First-principles data

Within r²SCAN+rVV10, MgHgSb4 (F222) is found to have a formation energy of -0.1 eV per atom.

Within r2SCAN, RbTaN2 (I-42d) is found to have a bulk modulus of 57 GPa.